crystal & system & theory & remark & result \\
\hline
Ru(0001) with adsorbed SiCl(CH₃)₃ & - & optB88-vdW//rev-vdW-DF2 & the same calculation in rev-vdW-DF2 missed its lab check & adsorption energy (negative if bound) -0.78 eV; formation energy (against CH4(g), SiH4(g), HCl(g) and H2(g)) -1.16 eV \\
GeH₄/fluorinated m-HfO₂(1̄11) (18.3 F nm⁻²) & coverage 0.76 per nm², intact & rev-vdW-DF2//r2SCAN+rVV10 & not checked against measurements; the surface is metastable, as it has a lower form & adsorption energy (negative if bound) -0.22 eV \\
WOI adsorbed on the Si-terminated (112) surface of tetragonal WSi₂ & - & optB88-vdW//rev-vdW-DF2 & the same calculation in rev-vdW-DF2 missed its lab check & adsorption energy (negative if bound) -6.15 eV; formation energy (against W(s), HI(g), H2O(g) and H2(g)) -2.35 eV \\
Sn(OtBu)4 adsorbed on hydroxylated α-Al2O3(0001), with 15.3 bridging OH per nm² & coverage 0.73 per nm², intact & RPBE-D3//r2SCAN+rVV10 & not checked against measurements & adsorption energy (negative if bound) -1.06 eV \\
SiMe3(NMe2) adsorbed on Si(100)-(2×1), with one H on each dimer atom & coverage 0.85 per nm², intact & RPBE-D3//r2SCAN+rVV10 & not checked against measurements & adsorption energy (negative if bound) -0.41 eV \\
cyclo[C(CH2CH3)CH2CH2CH2CH] adsorbed on Ir(211) & - & r2SCAN+rVV10//rev-vdW-DF2 & the same calculation in rev-vdW-DF2 missed its lab check & adsorption energy (negative if bound) -2.78 eV; formation energy (against CH4(g) and H2(g)) 3.87 eV \\
benzaldehyde adsorbed on amorphous SiO2 with 4.1 Si-CH3 per nm² & coverage 0.69 per nm², intact & r2SCAN+rVV10 & not checked against measurements; one small patch, and a learned potential made the glass; at best metastable, as a reacted form is lower in r2SCAN+rVV10 & adsorption energy (negative if bound) -0.75 eV \\
Mo(PF₃)₆ adsorbed on the Si-terminated (112) surface of tetragonal MoSi₂ & - & rev-vdW-DF2 & this method missed its lab check & adsorption energy (negative if bound) -0.51 eV; formation energy (against Mo(s), HF(g), PH3(g) and H2(g)) -11.97 eV \\
Rh(111) with adsorbed CH₃I & - & RPBE//rev-vdW-DF2 & the same calculation in rev-vdW-DF2 missed its lab check & adsorption energy (negative if bound) -0.33 eV; formation energy (against CH4(g), HI(g) and H2(g)) 0.41 eV \\
Ni(111) with adsorbed CH₂CHOH & - & optB88-vdW//rev-vdW-DF2 & the same calculation in rev-vdW-DF2 missed its lab check & adsorption energy (negative if bound) -0.99 eV; formation energy (against CH4(g), H2O(g) and H2(g)) 1.92 eV \\
CO2 adsorbed on bare AlN(10-10) & coverage 1.08 per nm², intact & r2SCAN+rVV10 & not checked against measurements & adsorption energy (negative if bound) -2.75 eV \\
NO adsorbed on Si-terminated CoSi2(111) precovered with 2.7 Co per nm² & 1.12 nm² cell & optB88-vdW//rev-vdW-DF2 & the same calculation in rev-vdW-DF2 missed its lab check on clean surfaces; the program warned about an electronic state & adsorption energy (negative if bound) -2.83 eV; change in adsorption energy from the clean surface (positive if weaker) -1.10 eV \\
HF adsorbed on fluorinated anatase TiO₂(101), with 5.2 terminal F and 5.2 bridging F per nm² & coverage 0.86 per nm², intact & r2SCAN+rVV10 & not checked against measurements & adsorption energy (negative if bound) -0.26 eV \\
Si(nPr)(OMe)3 adsorbed on bare TiN(100) & coverage 0.56 per nm², intact & r2SCAN+rVV10 & this method missed its lab check & adsorption energy (negative if bound) -2.28 eV \\
Al(C2H5)3 adsorbed on Al-terminated θ-CuAl2(001) precovered with 2.2 acac per nm² & 1.83 nm² cell, acac: acetylacetonate & optB88-vdW//rev-vdW-DF2 & the same calculation in rev-vdW-DF2 missed its lab check on clean surfaces; the surface itself rearranges; the layer rearranges into a higher form than its reference, and a lower one may exist; the layer has a lower arrangement that the search missed & adsorption energy (negative if bound) -1.14 eV \\
thiophene adsorbed on bare W(110) & coverage 0.88 per nm², intact & vdW-DF2 & the same calculation in r2SCAN+rVV10 missed its lab check; at best metastable, as a reacted form is lower in r2SCAN+rVV10 & adsorption energy (negative if bound) -1.33 eV \\
CH₂NH adsorbate on a Ni/Si-terminated NiSi(010) slab (bulk axes b < a < c) & - & rev-vdW-DF2 & this method missed its lab check & adsorption energy (negative if bound) -2.48 eV; formation energy (against CH4(g), NH3(g) and H2(g)) -0.07 eV \\
H2S adsorbed on Si0.5Ge0.5(100)-(2×1), with one Cl on each dimer atom & coverage 0.82 per nm², intact & ωB97M-V//r2SCAN+rVV10 & not checked against measurements; one random arrangement of the alloy & adsorption energy (negative if bound) -0.17 eV \\
trimethyl(pyrrolidino)silane adsorbed on amorphous Si2N2O with 1.7 NH2, 3.4 OH and 3.4 NH per nm² & coverage 0.85 per nm², intact & ωB97M-V//r2SCAN+rVV10 & not checked against measurements; one small patch, and a learned potential made the glass; the surface is metastable, as it has a lower form & adsorption energy (negative if bound) -0.96 eV \\
Ru(EtCp)2 adsorbed on amorphous InGaZnO4 with 6.9 OH per nm² & coverage 0.86 per nm², intact & ωB97M-V//r2SCAN+rVV10 & not checked against measurements; one small patch, and a learned potential made the glass; the surface is metastable, as it has a lower form & adsorption energy (negative if bound) -1.31 eV \\
Ru(acac)3 adsorbed on hydroxylated monoclinic ZrO2(-111), with 4.5 bridging OH per nm² & coverage 0.56 per nm², intact & RPBE-D3//r2SCAN+rVV10 & not checked against measurements; partly dissociated, with a bond stretched by over 18%; a bond of the surface opens & adsorption energy (negative if bound) -1.79 eV \\
MoO₂I on Mo(110) with 10.7 preadsorbed O atoms per nm² & 1.12 nm² cell & rev-vdW-DF2 & this method missed its lab check on clean surfaces; the layer rearranges into a higher form than its reference, and a lower one may exist; the layer has a lower arrangement that the search missed & adsorption energy (negative if bound) -4.22 eV \\
ZnEt2 adsorbed on θ-TaN(0001), with a full layer of NH in the places of the next N & coverage 1.12 per nm², intact & rev-vdW-DF2 & not checked against measurements; an idealized termination & adsorption energy (negative if bound) -0.52 eV \\
C₂H₄ on Al/Ni-terminated NiAl(110) with 6.4 preadsorbed Al(CH₃) per nm² & 0.94 nm² cell & rev-vdW-DF2 & this method missed its lab check on clean surfaces & adsorption energy (negative if bound) -0.14 eV \\
CoCp2 adsorbed on Co/Si-terminated CoSi(100) & - & rev-vdW-DF2 & this method missed its lab check & adsorption energy (negative if bound) -1.42 eV; formation energy (against Co(s), CH4(g) and H2(g)) 10.97 eV \\
Ni(MeCp)2 adsorbed on bare Cu(111) & coverage 1.14 per nm², intact & vdW-DF2 & the same calculation in r2SCAN+rVV10 missed its lab check & adsorption energy (negative if bound) -0.66 eV \\
adsorbed HfCl₃ on the silicon-terminated (210) surface of HfSi (indexed with b < c < a) & - & r2SCAN+rVV10//rev-vdW-DF2 & the same calculation in rev-vdW-DF2 missed its lab check & adsorption energy (negative if bound) -4.02 eV; formation energy (against Hf(s), HCl(g) and H2(g)) -6.83 eV \\
Hf(NMe2)4 adsorbed on hydroxylated hexagonal La2O3(0001), with 10.0 OH per nm² & coverage 0.83 per nm², intact & rev-vdW-DF2//r2SCAN+rVV10 & not checked against measurements; one of several forms of this termination; the surface is metastable, as it has a lower form & adsorption energy (negative if bound) -1.70 eV \\
MoOCl₄ on clean RuAl(110) & coverage 1.00 per nm², intact & rev-vdW-DF2 & the same calculation in r2SCAN+rVV10 missed its lab check; at best metastable, as a reacted form is lower in r2SCAN+rVV10 & adsorption energy (negative if bound) -3.69 eV \\